Q: What does DFT-HSE06 give for H_i in the interfacial region of HfSiO$_{4}$ on Si(001) (amorphous HfSiO$_{4}$ side, 0.2 Å from Si/HfSiO$_{4}$ interface 1 at the upper Si(001) face, +1 charge state bonded to 1 Si, -1 state to 1 Si) (remark: one site in one model; one charge is only metastable; its rebonding leaves an atom further out short of a bond; not converged with the cell's size; this method missed its lab check)?
A: The (+1/0) charge transition level above the Si VBM is 2.01 eV, the E$_{CBM}$(Si) − ε(+1/0) is -0.89 eV, the ε(+1/0) − E$_{VBM}$, a-HfSiO$_{4}$ is 4.78 eV and the trap depth below the conduction band of amorphous HfSiO$_{4}$, +1/0 transition is 1.12 eV.

Task: estimate the TASK result for a regular Si-Si bond with added F near the SiO$_{2}$/Si(001) interface (model 2) (at a depth of 1.9 Å in the Si from interface 1) (remark: one site in one model; the passivant doesn't stay bonded at the defect; the defect moves or rebonds away from this site; its rebonding leaves an atom further out short of a bond; the same calculation in HSE06 missed its lab check).
Answer: (+1/-1) charge transition level above the Si VBM 0.66 eV